BaIrSb2 (R-3m) by r²SCAN+rVV10 -> magnitude of CQ(Sb) 86.6 MHz, highest Sb NQR frequency 26.0 MHz
KYZnCl6 (P-31c) by r²SCAN+rVV10 -> magnitude of CQ(Cl) 11.3 MHz, highest Cl NQR frequency 6.39 MHz
TaV2Mo6 (P-1) by r2SCAN -> magnitude of CQ(V) 0.642 MHz, highest V NQR frequency 0.126 MHz
IrPtZnGa (Pmmm) by r2SCAN -> magnitude of CQ(Ga) 14.8 MHz, highest Ga NQR frequency 7.46 MHz
Sr2MgIr2Ga (Ibam) by r2SCAN -> magnitude of CQ(Mg) 1.26 MHz, highest Mg NQR frequency 0.371 MHz, EFG Vzz (Ga) -0.89 ×10²¹ V/m², quadrupole asymmetry parameter for gallium 0.70, magnitude of CQ(Ga) 3.70 MHz, highest Ga NQR frequency 1.99 MHz
ordered Sr1.5Ca0.5Mg (P4/mmm) by r2SCAN -> magnitude of CQ(Mg) 0.201 MHz, highest Mg NQR frequency 0.060 MHz
Hf2InN (R3m) by r2SCAN -> magnitude of CQ(N) 0.161 MHz, highest N NQR frequency 0.121 MHz
La4NiPd (P4/mcc) by r2SCAN -> magnitude of CQ(Ni) 1.62 MHz, highest Ni NQR frequency 0.808 MHz, EFG Vzz (Pd) -3.20 ×10²¹ V/m², quadrupole asymmetry parameter for palladium 0.00, magnitude of CQ(Pd) 51.0 MHz, highest Pd NQR frequency 15.3 MHz
Cu2NiGeO4 (P2/m) by r²SCAN+U -> magnitude of CQ(Ge) 40.8 MHz, highest Ge NQR frequency 6.64 MHz
RbLiSiAs2 (C2/m) by r²SCAN+rVV10 -> magnitude of CQ(Li) 0.079 MHz, highest Li NQR frequency 0.040 MHz, EFG Vzz (Si) -0.44 ×10²¹ V/m², quadrupole asymmetry parameter for silicon 0.12
Zr2RuAl3 (R-3m) by r2SCAN -> magnitude of CQ(Ru) 49.2 MHz, highest Ru NQR frequency 14.8 MHz, EFG Vzz (Al) -1.95 ×10²¹ V/m², quadrupole asymmetry parameter for aluminum 0.05, magnitude of CQ(Al) 6.92 MHz, highest Al NQR frequency 2.07 MHz
CaGeBi (Cmcm) by r²SCAN+rVV10 -> magnitude of CQ(Ge) 55.3 MHz, highest Ge NQR frequency 8.69 MHz, EFG Vzz (Bi) 12.8 ×10²¹ V/m², quadrupole asymmetry parameter for bismuth 0.80, magnitude of CQ(Bi) 131 MHz, highest Bi NQR frequency 20.7 MHz
Cu2Au6Al (Fmmm) by r2SCAN -> magnitude of CQ(Al) 1.84 MHz, highest Al NQR frequency 0.550 MHz
ordered Cs0.5Li0.5PuS2 (Cmcm) by r²SCAN+rVV10 -> magnitude of CQ(Li) 0.070 MHz, highest Li NQR frequency 0.036 MHz
BiGaWO6 (P-31c) by r2SCAN -> magnitude of CQ(Ga) 1.40 MHz, highest Ga NQR frequency 0.699 MHz, EFG Vzz (W) 7.88 ×10²¹ V/m², quadrupole asymmetry parameter for tungsten 0.00, EFG Vzz (O) -3.37 ×10²¹ V/m², quadrupole asymmetry parameter for oxygen 0.68
Cu2MnCr3O8 (R-3m) by r²SCAN+U -> magnitude of CQ(Mn) 14.6 MHz, highest Mn NQR frequency 4.38 MHz, EFG Vzz (Cr) -2.24 ×10²¹ V/m², quadrupole asymmetry parameter for chromium 0.02, magnitude of CQ(Cr) 8.14 MHz, highest Cr NQR frequency 4.07 MHz